First-principles data

Formula  Space group  Functional  SOC-induced valence-band spin splitting [meV]  α (VB spin splitting) [eV Å]  Conduction-band spin splitting [meV]  Spin-splitting parameter α of the conduction band [eV Å]
Na2Ga2TeSe3  C2  r²SCAN + SOC  14  0.27  0.00  0.16
BaCuScSeS2  Cmcm  r²SCAN + SOC  0.00  0.00  0.00  0.00